Calculated properties

Compound, Case, Functional, Remark, Largest displacement of O from its ideal site [Å]
Na-substituted perovskite KTaO3 (6 Na on K sites per 8 formula units), "single SQS, zero stress, space group P42mc", r²SCAN+rVV10, not checked against measurements, 0.36
"Lu/Ta co-substituted rutile TiO2 (1 Lu and 1 Ta per 16 f.u., each replacing one Ti)", "lowest-energy arrangement identified, zero stress, space group Cm (No. 8)", r²SCAN+rVV10, not checked against measurements; the rutile cell can't hold a distortion that may lower it, 0.22
anatase-type TiO2 with Ti-site co-doping by 1 Mg and 1 W per 16 formula units, "energetically preferred among the configurations studied, mechanically free, space group No. 25 (Pmm2)", r²SCAN+rVV10, not checked against measurements, 0.12
anatase-type TiO2 with Ti-site co-doping by 2 Zn and 4 Sb per 12 formula units, "lowest arrangement found, stress-free, space group Cc", r²SCAN+rVV10, not checked against measurements, 0.13
a (110) superlattice of perovskite SrTiO3 and SrZrO3, "1 and 3 cation planes in turn, stress-free, space group P21", r²SCAN+rVV10, not checked against measurements, 0.48
"BaZrO3 (perovskite, 8 f.u.) with Nd-for-Ba substitution (×2) and Ba vacancy (×1)", "energetically preferred among the configurations studied, mechanically free, space group No. 25 (Pmm2)", r²SCAN+rVV10, not checked against measurements, 0.55
anatase TiO2 with 1 Mg for Ti and 2 Sb for Ti in 16 formula units, "lowest arrangement found, stress-free, space group C2", r²SCAN+rVV10, not checked against measurements, 0.11